the reaction CCHCHCHCCHO* → CCCHCHCCHO* + H* on Mo(111)
functional: harmonic transition-state theory on optB88-vdW//rev-vdW-DF2
remark: the same calculation in rev-vdW-DF2 missed its lab check on barriers
log10 of the forward rate coefficient in s⁻¹ at 200 °C: 10.5
log10 of the forward rate coefficient in s⁻¹ at 300 °C: 11.0
log10 of the forward rate coefficient in s⁻¹ at 400 °C: 11.3
300 °C reverse rate constant per site at unit coverages, log10(k/s⁻¹): 4.4